1. Ti₃MoCu₂ (110) surface (No. 123), 8.9 Å thick film: r2SCAN+SOC work function 4.41 eV